Crystal	Functional	Remark	Result
non-crystalline In0.55Sn0.31Ga0.14O1.655	r2SCAN+rVV10	a learned potential made the glass	dens. 6.697 g/cm^3; modulus of elasticity 123 GPa; average number of nearest neighbors per cation 5.68; mean bond distance 2.108 Å; energy of formation -1.81 eV atom⁻¹
non-crystalline Hf0.58Sc0.42O1.79	r2SCAN+rVV10	a learned potential made the glass	dens. 7.382 g/cm^3; modulus of elasticity 142 GPa; average number of nearest neighbors per cation 6.26; mean bond distance 2.111 Å; energy of formation -3.76 eV atom⁻¹
a-B30Fe56Ta14	r2SCAN meta-GGA	a learned potential made the glass	dens. 9.279 g/cm^3; mean coordination 11.7; mean bond distance 2.469 Å; energy of formation -0.0499 eV atom⁻¹
non-crystalline As8S79Si13	a learned potential	-	dens. 2.016 g/cm^3; number density 34.72 atoms/nm³; mean coordination number ⟨r⟩ 2.346
non-crystalline As26Ge41S13Se20	r2SCAN+rVV10	a learned potential made the glass	dens. 4.577 g/cm^3; modulus of elasticity 37.0 GPa; mean coordination 3.09; mean bond distance 2.442 Å; energy of formation -0.0469 eV atom⁻¹
non-crystalline Ta0.66Hf0.18Sr0.11Sc0.05O2.195	r2SCAN+rVV10	a learned potential made the glass	dens. 7.452 g/cm^3; modulus of elasticity 87.1 GPa; average number of nearest neighbors per cation 5.93; mean bond distance 2.074 Å; energy of formation -3.22 eV atom⁻¹
amorphous Si47B35Ge18 oxide	r2SCAN+rVV10	a learned potential made the glass	dens. 2.338 g/cm^3; modulus of elasticity 39.8 GPa; average number of nearest neighbors per cation 3.65; mean bond distance 1.573 Å; energy of formation -2.58 eV atom⁻¹
amorphous Zr61Hf39 oxynitride with 50% N	r2SCAN+rVV10	a learned potential made the glass	dens. 7.278 g/cm^3; modulus of elasticity 152 GPa; average number of nearest neighbors per cation 5.86; mean bond distance 2.146 Å; energy of formation -2.64 eV atom⁻¹
a-B26Co24Fe50	r2SCAN meta-GGA	a learned potential made the glass	dens. 7.538 g/cm^3; mean coordination 12.1; mean bond distance 2.421 Å; energy of formation -0.0222 eV atom⁻¹
amorphous Ta68Nb24La8 oxide	r2SCAN+rVV10	a learned potential made the glass	dens. 6.738 g/cm^3; modulus of elasticity 89.9 GPa; average number of nearest neighbors per cation 5.89; mean bond distance 2.024 Å; energy of formation -3.04 eV atom⁻¹
non-crystalline Sn0.67Ge0.18Zn0.09Al0.06O1.88	r2SCAN+rVV10	a learned potential made the glass	dens. 6.092 g/cm^3; modulus of elasticity 120 GPa; average number of nearest neighbors per cation 5.52; mean bond distance 2.015 Å; energy of formation -1.79 eV atom⁻¹
non-crystalline Ge16Sb16Se68	r2SCAN+rVV10	a learned potential made the glass	dens. 4.565 g/cm^3; modulus of elasticity 15.8 GPa; mean coordination 2.52; mean bond distance 2.478 Å; energy of formation -0.169 eV atom⁻¹